{"compound": "cubic potassium nickel fluoride K₂NiF₆", "space_group": "Fm3̄m", "method": "HSE", "calculated band gap [eV]": 4.19}